First-principles data

CH$_3$CH(CH$_3$)NC(CH$_3$)NC(CH$_2$)CH$_3$(a) → CH$_3$CH(CH$_2$)NC(CH$_3$)NC(CH$_2$)CH$_3$(a) + H(a) on the Cu(111) facet by rev-vdW-DF2 → C-H distance in the transition state (breaking bond) 1.79 Å, magnitude of the transition state's imaginary frequency (rigid slab) 814 cm-1, net Bader charge on the adsorbate in the transition state -0.68 e, zero-point correction to the forward barrier -0.20 eV
loss of one H atom from adsorbed CH$_3$CH$_2$CH$_2$CH$_3$ to the Ni/Si-terminated NiSi(111) surface, leaving CH$_3$CH$_2$CH$_2$CH$_2$* and H* by rev-vdW-DF2 → C-H distance in the transition state (breaking bond) 1.43 Å, magnitude of the transition state's imaginary frequency (rigid slab) 1292 cm-1, net Bader charge on the adsorbate in the transition state -0.28 e, zero-point correction to the forward barrier -0.17 eV
the reaction Rh(cod)(Cp)* → Rh(cyclo[CCHCHCHCH])(cod)* + H* on Rh(111) precovered with 5.1 O per nm², 1.57 nm² cell, cod: 1,5-cyclooctadiene by rev-vdW-DF2 (remark: the barrier may be too high, as the path starts above the reactants' lowest state) → C-H distance in the transition state (breaking bond) 1.53 Å, magnitude of the transition state's imaginary frequency (rigid slab) 546 cm-1, net Bader charge on the adsorbate in the transition state 0.33 e, zero-point correction to the forward barrier -0.14 eV
HCHO* → HCO* + H* on the Al-terminated θ-CuAl$_2$(001) surface by rev-vdW-DF2 → C-H distance in the transition state (breaking bond) 2.08 Å, magnitude of the transition state's imaginary frequency (rigid slab) 378 cm-1, net Bader charge on the adsorbate in the transition state -1.77 e, zero-point correction to the forward barrier -0.18 eV
CH$_2$CCH$_2$* dissociation to CH$_2$CCH* and H* on the Mo/N termination of β-Mo$_2$N(001) by rev-vdW-DF2 → C-H distance in the transition state (breaking bond) 1.73 Å, magnitude of the transition state's imaginary frequency (rigid slab) 656 cm-1, net Bader charge on the adsorbate in the transition state -1.16 e, zero-point correction to the forward barrier -0.12 eV
the reaction CH3C(CH2)C(CH3)CH3* → dmbd* + H* on Ru(10-15), dmbd: 2,3-dimethylbutadiene by rev-vdW-DF2 → C-H distance in the transition state (breaking bond) 1.38 Å, magnitude of the transition state's imaginary frequency (rigid slab) 620 cm-1, net Bader charge on the adsorbate in the transition state -0.33 e, zero-point correction to the forward barrier -0.09 eV
the reaction Ir(cod)* → Ir(cyclo[CCH2CH2CHCHCH2CH2CH])* + H* on Ir(211), cod: 1,5-cyclooctadiene by rev-vdW-DF2 → C-H distance in the transition state (breaking bond) 1.43 Å, magnitude of the transition state's imaginary frequency (rigid slab) 750 cm-1, net Bader charge on the adsorbate in the transition state 0.18 e, zero-point correction to the forward barrier -0.14 eV
elementary step cyclo[CH(O)CH$_2$CH$_2$CHCHCH]* → cyclo[CH(O)CH$_2$CHCHCHCH]* + H* on the Mo(110) surface by rev-vdW-DF2 → C-H distance in the transition state (breaking bond) 1.52 Å, magnitude of the transition state's imaginary frequency (rigid slab) 933 cm-1, net Bader charge on the adsorbate in the transition state -1.63 e, zero-point correction to the forward barrier -0.14 eV
loss of one H atom from adsorbed CH$_3$CH(C)CH$_3$ to the Al/Ni-terminated NiAl(110) surface, leaving CH$_3$C(C)CH$_3$* and H* by rev-vdW-DF2 → C-H distance in the transition state (breaking bond) 1.68 Å, magnitude of the transition state's imaginary frequency (rigid slab) 839 cm-1, net Bader charge on the adsorbate in the transition state -1.32 e, zero-point correction to the forward barrier -0.17 eV
the reaction CH3CH2C* → CH3CHC* + H* on Al-terminated Al3Ta(110) by rev-vdW-DF2 → C-H distance in the transition state (breaking bond) 1.55 Å, magnitude of the transition state's imaginary frequency (rigid slab) 668 cm-1, zero-point correction to the forward barrier -0.15 eV
elementary step CH$_3$NCH$_2$* + * → CH$_3$NCH* + H* on TaSi$_2$(10-12) with Si termination by rev-vdW-DF2 → C-H distance in the transition state (breaking bond) 1.52 Å, magnitude of the transition state's imaginary frequency (rigid slab) 870 cm-1, net Bader charge on the adsorbate in the transition state -1.53 e, zero-point correction to the forward barrier -0.15 eV
dissociation of adsorbed CH$_3$N into adsorbed CH$_2$N and adsorbed H on the Ru/Si-terminated (110) surface of CsCl-type RuSi by rev-vdW-DF2 → C-H distance in the transition state (breaking bond) 1.66 Å, magnitude of the transition state's imaginary frequency (rigid slab) 714 cm-1, net Bader charge on the adsorbate in the transition state -0.97 e, zero-point correction to the forward barrier -0.14 eV
the reaction CHNH* → CNH* + H* on Al-terminated Al3Ti(110) by rev-vdW-DF2 → C-H distance in the transition state (breaking bond) 1.50 Å, magnitude of the transition state's imaginary frequency (rigid slab) 817 cm-1, net Bader charge on the adsorbate in the transition state -2.11 e, zero-point correction to the forward barrier -0.19 eV
reaction CH3NCH2* → CH3NCH* + H* on Si-terminated ZrSi2(021) (axes c < a < b) by rev-vdW-DF2 → C-H distance in the transition state (breaking bond) 1.59 Å, magnitude of the transition state's imaginary frequency (rigid slab) 923 cm-1, net Bader charge on the adsorbate in the transition state -1.38 e, zero-point correction to the forward barrier -0.18 eV
loss of one H atom from adsorbed CH$_3$CNCH to the Al/Ir-terminated IrAl(110) surface, leaving CH$_2$CNCH* and H* by rev-vdW-DF2 → C-H distance in the transition state (breaking bond) 1.50 Å, magnitude of the transition state's imaginary frequency (rigid slab) 801 cm-1, net Bader charge on the adsorbate in the transition state -0.62 e, zero-point correction to the forward barrier -0.14 eV
reaction acac* → CH3C(O)CC(CH3)O* + H* on Al-terminated RuAl(100), acac: acetylacetonate by rev-vdW-DF2 → C-H distance in the transition state (breaking bond) 1.41 Å, magnitude of the transition state's imaginary frequency (rigid slab) 1017 cm-1, net Bader charge on the adsorbate in the transition state -1.70 e, zero-point correction to the forward barrier -0.16 eV
CH$_3$CHC* -> CH$_2$CHC* + H* on PtSi(011) with Si termination, in the b < a < c setting by rev-vdW-DF2 → C-H distance in the transition state (breaking bond) 1.58 Å, magnitude of the transition state's imaginary frequency (rigid slab) 901 cm-1, net Bader charge on the adsorbate in the transition state -1.16 e, zero-point correction to the forward barrier -0.15 eV
loss of one H atom from adsorbed CH$_2$ to the N/Ti-terminated TiN(100) surface, leaving CH* and H* by rev-vdW-DF2 → C-H distance in the transition state (breaking bond) 1.98 Å, magnitude of the transition state's imaginary frequency (rigid slab) 509 cm-1, net Bader charge on the adsorbate in the transition state -0.39 e, zero-point correction to the forward barrier -0.14 eV
CH$_3$C(O)CHC(CH$_2$)O(a) → CH$_2$C(O)CHC(CH$_2$)O(a) + H(a) on the Ni(111) facet by rev-vdW-DF2 → C-H distance in the transition state (breaking bond) 1.47 Å, magnitude of the transition state's imaginary frequency (rigid slab) 828 cm-1, net Bader charge on the adsorbate in the transition state -1.01 e, zero-point correction to the forward barrier -0.15 eV
cyclo[CH$_2$CH$_2$CHCHCH]* → CpH* + H* on Si-terminated Mo$_3$Si(110) by rev-vdW-DF2 → C-H distance in the transition state (breaking bond) 1.58 Å, magnitude of the transition state's imaginary frequency (rigid slab) 661 cm-1, net Bader charge on the adsorbate in the transition state -1.52 e, zero-point correction to the forward barrier -0.20 eV
the reaction Co(Me-amd)2* + O* → Co(CH3NC(CH3)NCH2)(Me-amd)* + OH* on Co(0001), Me-amd: N,N'-dimethylacetamidinate by rev-vdW-DF2 → C-H distance in the transition state (breaking bond) 1.47 Å, H-O distance in the transition state (forming bond) 1.14 Å, magnitude of the transition state's imaginary frequency (rigid slab) 1083 cm-1, net Bader charge on the adsorbate in the transition state -1.23 e, zero-point correction to the forward barrier -0.15 eV
the reaction Rh(CH2CHCH2)2* → Rh(CH2CHCH2)(CH2CHCH)* + H* on Al/Rh-terminated RhAl(110) by rev-vdW-DF2 → C-H distance in the transition state (breaking bond) 1.56 Å, magnitude of the transition state's imaginary frequency (rigid slab) 749 cm-1, net Bader charge on the adsorbate in the transition state -1.09 e, zero-point correction to the forward barrier -0.10 eV
the reaction Ni(CH2CHCH2)(Cp)* → Ni(CH2CCH2)(Cp)* + H* on Ni-terminated δ-Ni2Si(100) (axes b < a < c) by rev-vdW-DF2 (remark: the barrier may be too low, as DFT didn't follow the whole path; DFT didn't follow the whole path) → C-H distance in the transition state (breaking bond) 1.76 Å, magnitude of the transition state's imaginary frequency (rigid slab) 729 cm-1, net Bader charge on the adsorbate in the transition state -0.72 e, zero-point correction to the forward barrier -0.21 eV
the reaction chd* → cyclo[CH2CHCHCHCHCH]* + H* on Si-terminated TiSi(210) (axes b < c < a), chd: 1,3-cyclohexadiene by rev-vdW-DF2 → C-H distance in the transition state (breaking bond) 1.73 Å, magnitude of the transition state's imaginary frequency (rigid slab) 693 cm-1, net Bader charge on the adsorbate in the transition state -1.46 e, zero-point correction to the forward barrier -0.16 eV
the reaction cyclo[CH2CH2CH2CH2CH2CH2]* → cyclo[CH2CH2CH2CH2CH2CH]* + H* on W(110) by rev-vdW-DF2 → C-H distance in the transition state (breaking bond) 1.59 Å, magnitude of the transition state's imaginary frequency (rigid slab) 975 cm-1, net Bader charge on the adsorbate in the transition state -0.38 e, zero-point correction to the forward barrier -0.16 eV
loss of one H atom from adsorbed Co(C$_2$H$_5$)Cl to the Al/Co-terminated CoAl(110) surface, leaving Co(C$_2$H$_4$)Cl* and H* by rev-vdW-DF2 (remark: the program warned about an electronic state; the barrier may be too low, as DFT didn't follow the whole path) → C-H distance in the transition state (breaking bond) 1.67 Å, magnitude of the transition state's imaginary frequency (rigid slab) 730 cm-1, net Bader charge on the adsorbate in the transition state -1.03 e, zero-point correction to the forward barrier -0.11 eV
C$_2$H$_6$* -> C$_2$H$_5$* + H* on IrSi(011) with Si termination, in the b < a < c setting by rev-vdW-DF2 → C-H distance in the transition state (breaking bond) 1.42 Å, magnitude of the transition state's imaginary frequency (rigid slab) 1162 cm-1, net Bader charge on the adsorbate in the transition state -0.25 e, zero-point correction to the forward barrier -0.13 eV
elementary step C$_2$H$_4$* + * → CH$_2$CH* + H* on NiSi$_2$(111) with Si termination by rev-vdW-DF2 → C-H distance in the transition state (breaking bond) 1.72 Å, magnitude of the transition state's imaginary frequency (rigid slab) 507 cm-1, net Bader charge on the adsorbate in the transition state -1.62 e, zero-point correction to the forward barrier -0.18 eV